Simulation summary

[r2SCAN+rVV10] monoclinic (H3O)2HfF6 (C2/c, #15): nearest-neighbour O–H distance = 1.01 angstrom, nearest-neighbour H–F distance = 1.44 angstrom, nearest-neighbour Hf–F distance = 2.02 angstrom
[r2SCAN+rVV10] monoclinic La5YP6 (C2/m, #12): nearest-neighbour Y–P distance = 2.93 angstrom, nearest-neighbour La–P distance = 2.99 angstrom
[r2SCAN meta-GGA] hexagonal BaPt3AuGa (P-6m2, #187): nearest-neighbour Pt–Ga distance = 2.62 angstrom, nearest-neighbour Pt–Au distance = 2.69 angstrom, nearest-neighbour Ba–Au distance = 3.34 angstrom
[r2SCAN meta-GGA] monoclinic Y4CuBi (P2_1/m, #11): nearest-neighbour Y–Cu distance = 2.73 angstrom, nearest-neighbour Y–Bi distance = 3.18 angstrom